Computed values

Ni$_2$S$_4$Sn in No. 227 by GGA-PBEsol -> formation enthalpy -0.35 eV/atom
GeIrLa(0 0 1) in No. 198, thickness t = 6.5 Å by GGA-PBEsol -> near-Fermi-level density of states (DOS, window half-width ≈ 0.2 eV) 0.696 states/eV per atom
CoFeSi(0 1 0) in No. 62, thickness t = 7.4 Å by MACE-MPA-0 (machine-learned potential) -> surface energy γ 2.36 J/m^2
As$_2$W(0 1 0) in No. 12, thickness t = 9.9 Å by GGA-PBEsol -> surface energy γ 1.56 J/m^2
F$_5$K$_2$Ti(1 0 0) in No. 71, thickness t = 9.9 Å by r²SCAN -> surface energy γ 0.50 J/m^2
Al$_8$Ni$_3$Rh in No. 221 by HSE -> near-Fermi-level density of states (DOS, window half-width ≈ 0.4 eV) 0.337 states/eV per atom
ordered Sn$_{0.1}$Ge$_{0.9}$ in No. 8, B$_{\mathrm{Ge}}$ defect (site 4 of 5), 1 of 27 replaced by WC (remark: doubtful: it includes the strain energy of another functional's geometry) -> substitution energy 0.88 eV
LaO$_6$RuSb in No. 149, Fe$_{\mathrm{Ru}}$ defect, 1 of 6 replaced by HSE -> substitution energy -1.23 eV
Sc4Ru3Co in I4/mmm, (100) surface, 4.4 Å film by HSE03 -> calculated energy band gap 0.00 eV
CuSiO3 in Pmma, Sc substituting for Cu, 12.5% Sc by r²SCAN+D3(BJ) (remark: not the ground state) -> net μ$_{spin}$ per cell 6 μB, highest spin moment of any atom 0.706 μB
MgCd7Se6Te2 in C2, neutral Li interstitial, 32-atom cell, from the pure elements by GGA-PBEsol (remark: doubtful: it relaxed to a cell whose proportions differ from the given one's by over 8%) -> energy of formation -0.22 eV
CaCu$_2$Ge$_2$Y(11-20) in No. 164, thickness t = 6.3 Å by GGA-PBEsol -> surface energy γ 1.49 J/m^2
half-Heusler GePtTi, vanadium-for-Ge substitution, dopant: V, 25% by GGA-PBEsol (remark: doubtful) -> net μ$_{spin}$ per cell 1 μB
ordered Cs$_{0.75}$Na$_{0.25}$Te(0 1 0) in No. 71, thickness t = 6.5 Å by r²SCAN+D3(BJ) -> electron affinity χ 1.66 eV
AgHfPt$_2$ in No. 123, neutral Pt$_{\mathrm{Hf}}$ defect, supercell of 32 atoms by r²SCAN -> average outward displacement of the defect's nearest neighbors 0.027 Å, max. displacement of host atoms 0.071 Å
As$_3$BrO$_6$Pb$_2$ in No. 11, Te$_{\mathrm{Br}}$ defect, 1 of 4 replaced by HISS -> calculated largest energy gap near the Fermi level 2.402 eV, calculated HOMO-LUMO gap 1.482 eV, net μ$_{spin}$ per cell 1 μB, highest spin moment of any atom 0.716 μB
HLuTe(11-20) in No. 187, thickness t = 3.9 Å by GGA-PBEsol -> electron affinity χ 4.79 eV
CaZn in No. 166, Al$_{\mathrm{Zn}}$ defect, 1 of 14 replaced by HSE03 -> near-Fermi-level density of states (DOS, window half-width ≈ 0.4 eV) 0.633 states/eV per atom
GaN$_2$Y in No. 156 by vdW-DF -> electron effective mass m* 0.15 m0
C$_3$Si$_2$Ti(1 0 0) in No. 44, thickness t = 9.4 Å by r²SCAN -> VBM depth below vacuum 4.79 eV
Ba2Se3 in P-1 by GAM (remark: doubtful: it relaxed to a cell whose proportions differ from the given one's by over 8%) -> atomic volume 36.6 A^3/atom
HgMgS$_3$Zn(0 1 0) in No. 44, thickness t = 4.0 Å by HSE -> ⟨d$_{NN}$⟩ 2.335 Å, slab thickness between the outermost nuclei 2.352 Å, shortest interatomic contact 2.249 Å
GeRh$_4$Sb$_3$Sr$_2$ in No. 115, neutral Rh$_{\mathrm{Sb}}$ defect (4-fold site), vs. pure elements, 30 atoms/cell by HSE (remark: doubtful: it includes the strain energy of another functional's geometry) -> energy of formation 1.48 eV
AlGa$_4$P$_4$Sb in No. 8 by HSE -> length of lattice vector a 13.12 Å, b 3.959 Å, lattice constant c 9.705 Å, mass density 4.178 g/cc, ⟨d$_{NN}$⟩ 2.390 Å, conventional unit cell angle β 119.5 deg